LAK on r2SCAN geometries predicts that a Ga atom (bonded to 4 O; 3.88 Å from the defect) at an O vacancy holding one H (charge +1; as H on metal; the missing O was bonded to 1 Ga and 3 Zn; nearest metals Ga at 1.8 Å, Zn at 2.1 Å, Zn at 2.3 Å, Zn at 2.8 Å and Zn at 2.9 Å) in amorphous InGaZnO4 (cooled at 270 K/ps) (remark: such values missed their lab check; a learned potential made the glass; the sign means little, as η is near 1) has a quadrupole interaction constant C_Q of the ⁷¹Ga nucleus of 10.3 MHz.